Computed values

the Al(CH3)Br2/Mo(111) adsorption system was studied in r2SCAN+rVV10//rev-vdW-DF2 (remark: the same calculation in rev-vdW-DF2 missed its lab check on binding energies), where its Gibbs free energy change on adsorption (harmonic) at 200 °C and 10 Pa equals -2.82 eV, its Gibbs free energy change on adsorption (harmonic) at 300 °C and 10 Pa equals -2.54 eV and its Gibbs free energy change on adsorption (harmonic) at 400 °C and 10 Pa equals -2.26 eV.
H2 adsorbed on Al-terminated RuAl(100) was studied in optB88-vdW//rev-vdW-DF2 (remark: the same calculation in rev-vdW-DF2 missed its lab check on binding energies), where its Gibbs free energy change on adsorption (harmonic) at 200 °C and 10 Pa equals 0.65 eV, its Gibbs free energy change on adsorption (harmonic) at 300 °C and 10 Pa equals 0.78 eV and its Gibbs free energy change on adsorption (harmonic) at 400 °C and 10 Pa equals 0.91 eV.
Within optB88-vdW//rev-vdW-DF2, cyclo[CH2CH2CH2CH2CH2] adsorbed on N-terminated ε-TaN(10-11) (remark: the same calculation in rev-vdW-DF2 missed its lab check on binding energies) is found to have a Gibbs free energy change on adsorption (harmonic) at 200 °C and 10 Pa of 0.36 eV, a Gibbs free energy change on adsorption (harmonic) at 300 °C and 10 Pa of 0.60 eV and a Gibbs free energy change on adsorption (harmonic) at 400 °C and 10 Pa of 0.85 eV.
Within r2SCAN+rVV10//rev-vdW-DF2, CO adsorbed on the Si-terminated Mo3Si(110) surface (remark: the same calculation in rev-vdW-DF2 missed its lab check on binding energies) is found to have a Gibbs free energy change on adsorption (harmonic) at 200 °C and 10 Pa of -0.56 eV, a Gibbs free energy change on adsorption (harmonic) at 300 °C and 10 Pa of -0.33 eV and a Gibbs free energy change on adsorption (harmonic) at 400 °C and 10 Pa of -0.11 eV.
Ru(CH2CHCHCH2)(PhEt) adsorbed on Ru(10-11) (PhEt: ethylbenzene) was studied in r2SCAN+rVV10//rev-vdW-DF2 (remark: the same calculation in rev-vdW-DF2 missed its lab check on binding energies), where its Gibbs free energy change on adsorption (harmonic) at 200 °C and 10 Pa equals -4.39 eV, its Gibbs free energy change on adsorption (harmonic) at 300 °C and 10 Pa equals -4.09 eV and its Gibbs free energy change on adsorption (harmonic) at 400 °C and 10 Pa equals -3.79 eV.
the NH3/Cu(111) adsorption system was studied in rev-vdW-DF2 (remark: this method missed its lab check on binding energies), where its Gibbs free energy change on adsorption (harmonic) at 200 °C and 10 Pa equals 0.41 eV, its Gibbs free energy change on adsorption (harmonic) at 300 °C and 10 Pa equals 0.62 eV and its Gibbs free energy change on adsorption (harmonic) at 400 °C and 10 Pa equals 0.83 eV.
NbCl5 adsorbed on the Si-terminated NbSi2(10-12) surface was studied in optB88-vdW//rev-vdW-DF2 (remark: the same calculation in rev-vdW-DF2 missed its lab check on binding energies), where its Gibbs free energy change on adsorption (harmonic) at 200 °C and 10 Pa equals -0.98 eV, its Gibbs free energy change on adsorption (harmonic) at 300 °C and 10 Pa equals -0.69 eV and its Gibbs free energy change on adsorption (harmonic) at 400 °C and 10 Pa equals -0.41 eV.
Within r2SCAN+rVV10//rev-vdW-DF2, SiCl2I2 adsorbed on the Si-terminated CoSi2(111) surface (remark: the same calculation in rev-vdW-DF2 missed its lab check on binding energies) is found to have a Gibbs free energy change on adsorption (harmonic) at 200 °C and 10 Pa of 0.76 eV, a Gibbs free energy change on adsorption (harmonic) at 300 °C and 10 Pa of 1.03 eV and a Gibbs free energy change on adsorption (harmonic) at 400 °C and 10 Pa of 1.29 eV.
Within optB88-vdW//rev-vdW-DF2, CH3CH2CH2N(CH3)CH3 on the mixed nickel/silicon-terminated NiSi (111) surface (remark: the same calculation in rev-vdW-DF2 missed its lab check on binding energies) is found to have a Gibbs free energy change on adsorption (harmonic) at 200 °C and 10 Pa of -0.07 eV, a Gibbs free energy change on adsorption (harmonic) at 300 °C and 10 Pa of 0.21 eV and a Gibbs free energy change on adsorption (harmonic) at 400 °C and 10 Pa of 0.49 eV.
Within rev-vdW-DF2, the CHCCHO/Co(0001) adsorption system (remark: this method missed its lab check on binding energies) is found to have a Gibbs free energy change on adsorption (harmonic) at 200 °C and 10 Pa of -1.97 eV, a Gibbs free energy change on adsorption (harmonic) at 300 °C and 10 Pa of -1.67 eV and a Gibbs free energy change on adsorption (harmonic) at 400 °C and 10 Pa of -1.38 eV.
Within r2SCAN+rVV10//rev-vdW-DF2, AlH3 on the mixed aluminum/scandium-terminated Al3Sc (111) surface (remark: the same calculation in rev-vdW-DF2 missed its lab check on binding energies; some starts fell apart, so it may be short-lived) is found to have a Gibbs free energy change on adsorption (harmonic) at 200 °C and 10 Pa of -0.96 eV, a Gibbs free energy change on adsorption (harmonic) at 300 °C and 10 Pa of -0.72 eV and a Gibbs free energy change on adsorption (harmonic) at 400 °C and 10 Pa of -0.49 eV.
Within rev-vdW-DF2, Al(N(CH3)2)2F adsorbed on the Al-terminated Al3Ti(110) surface (remark: this method missed its lab check on binding energies) is found to have a Gibbs free energy change on adsorption (harmonic) at 200 °C and 10 Pa of -1.26 eV, a Gibbs free energy change on adsorption (harmonic) at 300 °C and 10 Pa of -0.94 eV and a Gibbs free energy change on adsorption (harmonic) at 400 °C and 10 Pa of -0.63 eV.
Within rev-vdW-DF2, HCOOH adsorbed on Rh(111) (remark: this method missed its lab check on binding energies; some starts fell apart, so it may be short-lived) is found to have a Gibbs free energy change on adsorption (harmonic) at 200 °C and 10 Pa of 0.46 eV, a Gibbs free energy change on adsorption (harmonic) at 300 °C and 10 Pa of 0.70 eV and a Gibbs free energy change on adsorption (harmonic) at 400 °C and 10 Pa of 0.94 eV.
Within RPBE//rev-vdW-DF2, C2H2 adsorbed on Si-terminated Mo5Si3(110) (remark: the same calculation in rev-vdW-DF2 missed its lab check on binding energies) is found to have a Gibbs free energy change on adsorption (harmonic) at 200 °C and 10 Pa of -0.76 eV, a Gibbs free energy change on adsorption (harmonic) at 300 °C and 10 Pa of -0.50 eV and a Gibbs free energy change on adsorption (harmonic) at 400 °C and 10 Pa of -0.24 eV.
Within r2SCAN+rVV10//rev-vdW-DF2, Al(dmap)(CH3)2 adsorbed on Al-terminated θ-CuAl2(001) (dmap: 1-dimethylamino-2-propoxide) (remark: the same calculation in rev-vdW-DF2 missed its lab check on binding energies) is found to have a Gibbs free energy change on adsorption (harmonic) at 200 °C and 10 Pa of -0.32 eV, a Gibbs free energy change on adsorption (harmonic) at 300 °C and 10 Pa of -0.02 eV and a Gibbs free energy change on adsorption (harmonic) at 400 °C and 10 Pa of 0.27 eV.
Al(C2H5)2(EtCp) adsorbed on Al/Ir-terminated IrAl(110) was studied in rev-vdW-DF2 (remark: this method missed its lab check on binding energies), where its Gibbs free energy change on adsorption (harmonic) at 200 °C and 10 Pa equals -1.64 eV, its Gibbs free energy change on adsorption (harmonic) at 300 °C and 10 Pa equals -1.28 eV and its Gibbs free energy change on adsorption (harmonic) at 400 °C and 10 Pa equals -0.93 eV.
Within optB88-vdW//rev-vdW-DF2, the WO2Br/W(110) adsorption system (remark: the same calculation in rev-vdW-DF2 missed its lab check on binding energies) is found to have a Gibbs free energy change on adsorption (harmonic) at 200 °C and 10 Pa of -3.82 eV, a Gibbs free energy change on adsorption (harmonic) at 300 °C and 10 Pa of -3.51 eV and a Gibbs free energy change on adsorption (harmonic) at 400 °C and 10 Pa of -3.22 eV.
the Al(CH3)Cl2/Ni(111) adsorption system was studied in rev-vdW-DF2 (remark: this method missed its lab check on binding energies; a bond is so stretched that an adsorbate may be little more than its pieces; some starts fell apart, so it may be short-lived), where its Gibbs free energy change on adsorption (harmonic) at 200 °C and 10 Pa equals -0.52 eV, its Gibbs free energy change on adsorption (harmonic) at 300 °C and 10 Pa equals -0.27 eV and its Gibbs free energy change on adsorption (harmonic) at 400 °C and 10 Pa equals -0.02 eV.
Within rev-vdW-DF2, SiClI3(ads) on TiSi2(021) (C49 structure, Si termination, a < c < b) (remark: this method missed its lab check on binding energies; some starts fell apart, so it may be short-lived) is found to have a Gibbs free energy change on adsorption (harmonic) at 200 °C and 10 Pa of 0.76 eV, a Gibbs free energy change on adsorption (harmonic) at 300 °C and 10 Pa of 1.03 eV and a Gibbs free energy change on adsorption (harmonic) at 400 °C and 10 Pa of 1.29 eV.
Within rev-vdW-DF2, WF3 adsorbed on Si-terminated tetragonal WSi2(112) (remark: this method missed its lab check on binding energies; some starts fell apart, so it may be short-lived) is found to have a Gibbs free energy change on adsorption (harmonic) at 200 °C and 10 Pa of -2.58 eV, a Gibbs free energy change on adsorption (harmonic) at 300 °C and 10 Pa of -2.28 eV and a Gibbs free energy change on adsorption (harmonic) at 400 °C and 10 Pa of -2.00 eV.
Within RPBE//rev-vdW-DF2, HCHO* on γ-TiAl(110) with Al termination (remark: the same calculation in rev-vdW-DF2 missed its lab check on binding energies) is found to have a Gibbs free energy change on adsorption (harmonic) at 200 °C and 10 Pa of 0.10 eV, a Gibbs free energy change on adsorption (harmonic) at 300 °C and 10 Pa of 0.36 eV and a Gibbs free energy change on adsorption (harmonic) at 400 °C and 10 Pa of 0.62 eV.
Within r2SCAN+rVV10//rev-vdW-DF2, CH3CH2CH3 on Si-terminated HfSi(210) (b < c < a setting) (remark: the same calculation in rev-vdW-DF2 missed its lab check on binding energies) is found to have a Gibbs free energy change on adsorption (harmonic) at 200 °C and 10 Pa of 0.57 eV, a Gibbs free energy change on adsorption (harmonic) at 300 °C and 10 Pa of 0.80 eV and a Gibbs free energy change on adsorption (harmonic) at 400 °C and 10 Pa of 1.02 eV.
Within rev-vdW-DF2, the IrF3/Ir(111) adsorption system (remark: this method missed its lab check on binding energies) is found to have a Gibbs free energy change on adsorption (harmonic) at 200 °C and 10 Pa of -2.80 eV, a Gibbs free energy change on adsorption (harmonic) at 300 °C and 10 Pa of -2.51 eV and a Gibbs free energy change on adsorption (harmonic) at 400 °C and 10 Pa of -2.22 eV.
Within RPBE//rev-vdW-DF2, adsorbed SiBr2Cl2 on the Mo–Si-terminated t-MoSi2(110) surface (t = tetragonal) (remark: the same calculation in rev-vdW-DF2 missed its lab check on binding energies) is found to have a Gibbs free energy change on adsorption (harmonic) at 200 °C and 10 Pa of 0.54 eV, a Gibbs free energy change on adsorption (harmonic) at 300 °C and 10 Pa of 0.80 eV and a Gibbs free energy change on adsorption (harmonic) at 400 °C and 10 Pa of 1.05 eV.